First-principles data

r2SCAN+rVV10 run on α-cristobalite SiO2(101) with 4.9 single silanols per nm², reaction O-SiH3* + glycol → O-SiH2(OCH2CH2OH)* + H2 (co-reactant's ligand exchange; following O-H* + SiH3(NiPr2) → O-SiH3* + HNiPr2; the grafted Si is bonded to one O of the surface), 1.63 nm² cell finished: ε_HOMO of the product slab relative to the vacuum level after removal of any volatile product = -7.43 eV, slab LUMO energy relative to vacuum after the reaction step (any gaseous product removed) = -0.97 eV, change in outward dipole moment per cell from the pre-reaction to the post-reaction surface (any gaseous product removed) = 0.48 e Å